{"compound": "H-Si(110) surface with each top Si atom singly terminated", "system": "etch step (*Si)(*SiH)SiF2 + F2(g) → (*Si)SiF3 + *SiHF (F2 breaking the Si-Si chain bond; once the site has reacted with 1 HF), cell area 1.25 nm²", "method": "rev-vdW-DF2//r2SCAN+rVV10", "remark": "not checked against measurements; the molecule's second half may instead land elsewhere or escape", "product energy minus the sum of the isolated reactant energies [eV]": -7.11}
{"compound": "amorphous ZrSiO4", "system": "reaction Si-O + NH3 → Si-NH2 + H-O of one molecule with one Si-O bond, at one 1.64 Å bond picked as typical, with the attacked Si bonded to 4 O, and the leaving O to 1 Si and 2 Zr at angles of 113° and 132° to the bond", "method": "rev-vdW-DF2 on r2SCAN+rVV10 geometries", "remark": "the same calculation in r2SCAN+rVV10 missed its lab check on reaction energies; a learned potential made the glass; other bonds change too; the search is unsure in glasses with a metal", "energy change on reaction, starting from the free gas and the gas-free glass (negative when favoured) [eV]": 1.16}
{"compound": "*BH2 → *BH + *H over Pt(111)", "method": "RPBE//rev-vdW-DF2", "remark": "not checked against measurements", "reaction energy with each species adsorbed separately [eV]": -0.81}
{"compound": "GaN(0001) at θ(F) = 0.75 ML with respect to top-layer Ga", "system": "ligand transfer F* + SiCl2(CH3)2 → Cl* + SiFCl(CH3)2, which hands Cl to a top Ga atom (originally bonded to 3 N and 3 F), 1.40 nm² supercell", "method": "rev-vdW-DF2//r2SCAN+rVV10", "remark": "not checked against measurements; the polar slab has an unscreened field", "overall reaction energy for the lowest-energy surface structure found, separated reactants to separated products [eV]": -0.89}
{"compound": "reaction SiH3Cl* → SiH3* + Cl* on Si-terminated PtSi(011) (axes b < a < c) precovered with 3.8 CH3 per nm²", "system": "supercell area of 1.58 nm²", "method": "r2SCAN+rVV10//rev-vdW-DF2", "remark": "not checked against measurements", "reaction energy with each species adsorbed separately [eV]": -1.64}
{"compound": "Mo(NH)I3* → MoNI3* + H* on the Mo/N-terminated β-Mo2N(001) surface", "method": "r2SCAN+rVV10//rev-vdW-DF2", "remark": "this method puts whole depositions too far uphill; the program warned about an electronic state", "reaction energy with each species adsorbed separately [eV]": -0.22}
{"compound": "(0001)-oriented α-Al2O3 with a hydroxylated surface, 15.3 bridge-bonded OH per nm²", "system": "reaction O-H* + Ga2Cl6 → O-Ga2Cl5* + HCl (first ligand exchange), 1.37 nm² supercell", "method": "HSE06-D3(BJ)//r2SCAN+rVV10", "remark": "not checked against measurements; other bonds change too", "reaction energy after desorption of the gaseous product, relative to the separated reactants [eV]": -1.29, "energy of reaction from isolated reactants to adsorbed products, before any product desorbs [eV]": -2.05, "desorption energy of the volatile product [eV]": 0.77}
{"compound": "dissociation step *SiClN(CH3)2 → *N(CH3)2 + *SiCl on the (0001) facet of Ti5Si3 terminated by both Si and Ti", "method": "rev-vdW-DF2", "remark": "not checked against measurements; the program warned about an electronic state", "reaction energy with each species adsorbed separately [eV]": 0.22}
{"compound": "reaction SiH3CH3* → CH3* + SiH3* on Si-terminated IrSi(011) (axes b < a < c) precovered with 7.6 Si per nm²", "system": "supercell area of 1.57 nm²", "method": "rev-vdW-DF2", "remark": "not checked against measurements", "reaction energy with each species adsorbed separately [eV]": -0.86}
{"compound": "surface reaction HCOOH(ads) → CHOH(ads) + O(ads) on Ir(111) precovered with 1.9 ethylcyclopentadienyl groups per nm²", "system": "supercell area of 1.61 nm²", "method": "optB88-vdW//rev-vdW-DF2", "remark": "not checked against measurements", "reaction energy with each species adsorbed separately [eV]": 0.24}
{"compound": "transfer of SiH from adsorbed cyclo[C(CH2CH3)(SiH)CHCHCHCH] to the (Co,Si)-terminated (110) face of CoSi2 to leave an adsorbed EtCp ligand", "method": "rev-vdW-DF2", "remark": "not checked against measurements", "reaction energy with each species adsorbed separately [eV]": -0.44}
{"compound": "reaction Al(CH3CH(CH2)CH3)2(dmap)* → Al(CH3CH(CH2)CH3)(dmap)* + CH3CH(CH2)CH3* on Al/Cu-terminated η2-CuAl(001) (axes b < c < a)", "system": "dmap: 1-dimethylamino-2-propoxide", "method": "rev-vdW-DF2", "remark": "this method puts whole depositions too far uphill", "reaction energy with each species adsorbed separately [eV]": -0.30}
{"compound": "elementary step N2H4* → NH2NH* + H* on O-covered Ru(10-15) with 8.9 preadsorbed O atoms per nm²", "system": "supercell area of 1.35 nm²", "method": "optB88-vdW//rev-vdW-DF2", "remark": "not checked against measurements; the layer rearranges into a higher form than its reference, and a lower one may exist; the search may have missed a lower arrangement of the layer", "reaction energy with each species adsorbed separately [eV]": 0.68}
{"compound": "the reaction acac* + HCOOH* → Hacac* + HCOO* on Rh(100)", "system": "Hacac: acetylacetone (enol), acac: acetylacetonate", "method": "rev-vdW-DF2", "remark": "not checked against measurements", "reaction energy with each species adsorbed separately [eV]": -0.71}
{"compound": "(100)-oriented MgO with a clean surface", "system": "ligand transfer O* + PF5 → O-PF4* + F*, which hands F to a top Mg atom (originally bonded to 5 O), 1.41 nm² supercell", "method": "HSE06-D3(BJ)//r2SCAN+rVV10", "remark": "not checked against measurements; includes a rearrangement of the surface", "reaction energy with the separated reactants as the zero of energy [eV]": -0.66}
{"compound": "reaction Ru(acac)(CO)* → Ru(acac)* + CO* on Al/Ru-terminated RuAl(110)", "system": "acac: acetylacetonate", "method": "optB88-vdW//rev-vdW-DF2", "remark": "this method puts whole depositions too far uphill", "reaction energy with each species adsorbed separately [eV]": -0.08}